First-principles data

Ag2HgSnSe2S2 (space group Fmm2) was studied in HSE06 + SOC, where its thermoelectric power of the undoped crystal at 300 K with density-of-states scattering equals -1001 uV/K, its thermoelectric power of the undoped crystal at 600 K with density-of-states scattering equals -494 uV/K and its thermoelectric power of the undoped crystal at 900 K with density-of-states scattering equals -317 uV/K.
Rubidium on the sodium site in monoclinic Rb2Na3ReO6 (space group C2/m, monoclinic) (site 2a at 0 0 0, in the growth that favours it most) was studied in r²SCAN with HSE06 band edges, where its defect formation energy at the valence band maximum (q = 0) equals 0.16 eV.
The 197Au Mössbauer spectrum of SrAu2Ga5 (space group C2/m) was studied in r²SCAN, where its quadrupolar splitting for Au equals 1.16 mm/s, its electric field gradient (EFG) V_zz at gold nuclei equals 10.9 ×10²¹ V/m² and its η_Q(Au) equals 0.26.
orthorhombic MoPt2Ge2Si (space group Pmc21, orthorhombic) was studied in r²SCAN, where its η_Q(Si) equals 0.14.
Within r²SCAN, the 197Au Mössbauer spectrum of monoclinic Ti4Au2Zn5 (space group P2/m, monoclinic) is found to have a quadrupolar splitting for Au of 1.95 mm/s, an electric field gradient (EFG) V_zz at gold nuclei of 17.1 ×10²¹ V/m² and a η_Q(Au) of 0.67.
orthorhombic Y3AuTe2 (space group Fddd, orthorhombic) was studied in r²SCAN+rVV10, where its electric field gradient (EFG) V_zz at gold nuclei equals -5.71 ×10²¹ V/m², its η_Q(Au) equals 0.46, its magnitude of the Au quadrupole coupling constant equals 75.5 MHz and its position of the highest-frequency peak in the gold NQR spectrum equals 39.0 MHz.
cubic ZrRu2 (space group Fd-3m, cubic) was studied in r²SCAN, where its T_CW equals 96 K.
Within r²SCAN, amorphous Ti0.9Dy0.1O1.95 on GaN (remark: a learned potential made the glass) is found to have a volumetric mass density of the gate dielectric of 3.939 g/cc and an optical dielectric constant of the insulator of 4.611.
Within r²SCAN, trigonal Ba3Ir2H12 (space group P-3m1, trigonal) is found to have an electric field gradient (EFG) V_zz at iridium nuclei of -1.01 ×10²¹ V/m², a η_Q(Ir) of 0.00, a magnitude of the Ir quadrupole coupling constant of 19.9 MHz and a position of the highest-frequency peak in the iridium NQR spectrum of 9.93 MHz.
Within r²SCAN, a neutral missing titanium atom in monoclinic Sc5TiN6 (space group C2/m, monoclinic) (Ti-rich) (remark: ends as Sc on Ti's site beside a vacancy of Sc) is found to have an energy of formation of 5.14 eV.
Within r²SCAN, the 193Ir Mössbauer spectrum of orthorhombic YNiIr2Si2 (space group Imma, orthorhombic) is found to have a quadrupolar splitting for Ir of 0.96 mm/s, an electric field gradient (EFG) V_zz at iridium nuclei of 5.84 ×10²¹ V/m² and a η_Q(Ir) of 0.64.
Within r²SCAN, orthorhombic La3Ir2Pd2Sn4 (space group Immm, orthorhombic) is found to have an electric field gradient (EFG) V_zz at iridium nuclei of -5.44 ×10²¹ V/m², a η_Q(Ir) of 0.60, a magnitude of the Ir quadrupole coupling constant of 107 MHz and a position of the highest-frequency peak in the iridium NQR spectrum of 56.8 MHz.
Within r²SCAN, a neutral missing magnesium atom in rhombohedral YMg2Ni9 (space group R-3m, rhombohedral) (Mg-rich) (remark: ends as Ni on Mg's site, 4.4 Å from a vacancy of Ni) is found to have an energy of formation of 2.39 eV.
The 193Ir Mössbauer spectrum of monoclinic Hf2IrCu (space group P21/m, monoclinic) was studied in r²SCAN, where its quadrupolar splitting for Ir equals 4.57 mm/s, its electric field gradient (EFG) V_zz at iridium nuclei equals 29.2 ×10²¹ V/m² and its η_Q(Ir) equals 0.28.
tetragonal BiU2O2 (space group I4/mmm, tetragonal) was studied in r²SCAN, where its average QTAIM atomic volume of Bi equals 37.4 Å³, its average QTAIM atomic volume of U equals 20.4 Å³ and its average QTAIM atomic volume of O equals 12.0 Å³.
Within r²SCAN, cubic BaNi4Sn12 (space group Im-3, cubic) is found to have a universal elastic anisotropy index of 1.8.
hexagonal Ni4PtSn (space group P6/mmm, hexagonal) was studied in r²SCAN, where its electric field gradient (EFG) V_zz at platinum nuclei equals 2.83 ×10²¹ V/m² and its η_Q(Pt) equals 0.00.
orthorhombic NiPtZn2 (space group Pmmn, orthorhombic) was studied in r²SCAN, where its electric field gradient (EFG) V_zz at platinum nuclei equals -6.64 ×10²¹ V/m² and its η_Q(Pt) equals 0.22.
Within r²SCAN+rVV10, LiPb2CeSe4 (space group P2/m) is found to have a Pb 6s PDOS per atom integrated over occupied states of 2.0, a centroid of the occupied Pb 6s PDOS (E_VBM = 0) of -7.79 eV, a Pb 6p PDOS per atom integrated over occupied states of 1.5, a Ce 5d PDOS per atom integrated over occupied states of 1.8, a Ce 4f PDOS per atom integrated over occupied states of 1.3 and a centroid of the occupied Ce 4f PDOS (E_VBM = 0) of -0.19 eV.
Within r²SCAN with HSE06 band edges, a missing oxygen atom in rhombohedral Ca4NiO6 (space group R-3c, rhombohedral) is found to have a number of unpaired electrons in the 0 charge state of 2.
Within r²SCAN+rVV10 shifted to the HSE06 gap, C17H10F4N2 (space group P-1) is found to have a V_d of 7.4.
monoclinic CsSbO2 (space group C2/c, monoclinic) was studied in r²SCAN, where its polaronic electron mass equals 2.5 m0.
Ba4RhO (space group P2/m) was studied in r²SCAN+rVV10, where its product of resistivity and electron mean free path along the least favourable axis equals 130 ×10⁻¹⁶ Ω m².
Within r²SCAN + SOC, tetragonal MnNi4 (space group I4/m, tetragonal) is found to have a magnetocrystalline anisotropy constant of -0.58 MJ/m³ and a MCA energy of -0.040 meV per magnetic atom.